{"formula": "ordered AlAs0.5Sb0.5", "sg": "I-42d, tetragonal", "xc": "mTASK", "hole mass (harmonic mean over directions) [m_e]": 0.335}
{"formula": "ScSbO4", "sg": "C2/m, monoclinic", "xc": "DFT-PBEsol", "remark": "without LO-TO splitting", "highest zone-center phonon frequency [cm-1]": 838}
{"formula": "stibnite antimony trisulfide", "case": "-1% [001] uniaxial strain", "xc": "r²SCAN+D3(BJ)", "lowest optical phonon at the zone centre (negative if imaginary) [cm⁻¹]": 23.74}
{"formula": "Rb4Sn3GeSb2Bi2", "sg": "Cm, monoclinic", "xc": "DFT-HSE06", "formation energy [eV/atom]": -0.3}
{"formula": "SrSc2S4", "sg": "I422, tetragonal", "xc": "RS-DDH", "calculated smallest direct gap [eV]": 3.168}
{"formula": "FeCo2GaC", "sg": "P4/mmm, tetragonal", "xc": "DFT-PBEsol", "net magnetic moment [μB/atom]": 0.2}
{"formula": "HfPb", "sg": "Cmcm, orthorhombic", "xc": "DFT-r2SCAN", "density of states within about 0.2 eV of the Fermi level [states/eV per atom]": 0.543, "mean Fermi velocity [10⁵ m/s]": 3.451}
{"formula": "KRbGeAs2", "sg": "Ima2, orthorhombic", "xc": "SCAN+rVV10", "remark": "doubtful", "mean electron effective mass [m_e]": 1.04}